Computed values

We ran r2SCAN on orthorhombic BaSbO2Cl [Cmcm, no. 63] (remark: doubtful: it includes the strain energy of another functional's geometry) and found that its formation energy per atom is -2.36 eV atom⁻¹.
We ran optB86b-vdW on rhombohedral BiSbTe3 [R3m, no. 160] (remark: doubtful: it includes the strain energy of another functional's geometry) and found that its formation energy per atom is -0.17 eV atom⁻¹.